reaction MoBr₄(g) + 4 SiH₂I₂(g) → MoSi₂(s) + 2 SiBr₂(g) + 8 HI(g) by CCSD(T) with measured sublimation enthalpies and rev-vdW-DF2's formation energy of the solid -> reaction enthalpy ΔH at T = 298 K 2.96 eV
reaction WH2Cp2(g) + 20 N2O(g) → W(s) + 10 CO2(g) + 6 H2(g) + 20 N2(g) by CCSD(T) with measured sublimation enthalpies -> reaction enthalpy ΔH at T = 298 K -61.27 eV
MoF₆/SiH(CH₃)₃ process for Mo, MoF₆(g) + 6 SiH(CH₃)₃(g) → Mo(s) + 6 SiF(CH₃)₃(g) + 3 H₂(g) by ωB97M(2) with measured sublimation enthalpies (remark: the same calculation in ωB97M-V missed its lab check) -> reaction enthalpy ΔH at T = 298 K -8.85 eV